HSE06 predicts that a neutral Rh vacancy in YRhZn4 (F-43m) (24-atom cell) has a calculated gap between filled and empty levels of 0.000 eV. HSE06 gives an oxygen-on-nitrogen substitution ($\mathrm{O_{N}}$) (site 1 of 3) in N5 Ta3 V2 (P$\bar{6}$m2, #187) (1-in-20 replacement) a density of states within about 0.4 eV of the Fermi level of 0.095 states/eV per atom. r2SCAN predicts that Se1 Te2 Zn3 (Cc, #9) has an energy of formation of -0.65 eV/atom. PBEsol+D3(BJ) gives δ-SrSiO$_3$ (remark: doubtful: it includes the strain energy of another functional's geometry) an energy of formation of -3.16 eV/atom. As measured, SrSiO3 (C2/c) has a formation enthalpy of -390.09 kcal/mol (298 K). HISS predicts that Ca1 Mg1 Sb1(100) (I4/mmm, #139) (8.8 Å thin film) has an ionization energy of 3.74 eV. optB86b-vdW gives Hf1 Pt2 S3 Se3 (Cm, #8) a calculated smallest direct gap of 0.861 eV. r2SCAN gives a niobium-on-silicon substitution ($\mathrm{Nb_{Si}}$) in ilmenite-type MgSiO$_3$ (1-in-8 replacement) a net spin moment of the cell of 1 μB. HSE06 predicts that LaYPd2In4 (Amm2) has a density of states within about 0.2 eV of the Fermi level of 0.500 states/eV per atom. HISS predicts that Ir1 Lu6 O12 (R$\bar{3}$, #148) has a hole mass (harmonic mean over directions) of 2.127 m_e and a largest spin moment on one atom of 1.594 μB. WC gives the (110) surface of BaCa2Au2 (Cmc21) (8.3 Å film) (remark: doubtful) a density of states within about 0.2 eV of the Fermi level of 0.807 states/eV per atom. r2SCAN predicts that a neutral palladium-on-platinum antisite defect ($\mathrm{Pd_{Pt}}$) in Pd2 Pt1 Sc5 (Fmmm, #69) (32 atoms per supercell) has a density of states within about 0.4 eV of the Fermi level of 1.036 states/eV per atom. optB86b-vdW predicts that an indium-on-zinc substitution ($\mathrm{In_{Zn}}$) in Ag9 Ga1 Zn2 (P4/mmm, #123) (1-in-4 replacement) has a density of states within about 0.4 eV of the Fermi level of 0.303 states/eV per atom. PET-MAD-S 1.6 (machine-learned potential) predicts that La1 Si1 Zn1 (I4$_1$md, #109) has a bulk modulus of 60 GPa. PBEsol gives the (110) surface of MgCo5Ga4 (P4/mmm) (8.1 Å film) a work function of 4.67 eV. TM gives a sulfur-on-oxygen substitution ($\mathrm{S_{O}}$) in Ba2 La1 O6 Ta1 (R$\bar{3}$, #148) (1-in-18 replacement) (remark: doubtful: it includes the strain energy of another functional's geometry) a substitution energy of 2.69 eV. PBEsol predicts that Ca4 Pd3 Sb8 (P$\bar{4}$m2, #115) has a density of states within about 0.4 eV of the Fermi level of 0.584 states/eV per atom.